Crystal  Space group  Case  experiment  Method  Remark  γ_surf [J m-2]
alpha-Si3N4  P31c  (21-31) surface  Si3N4 (phase not stated): mean surface energy = 1.8 J/m² (powder, clean, not oxidised)  DFT-r2SCAN  may be polar  3.02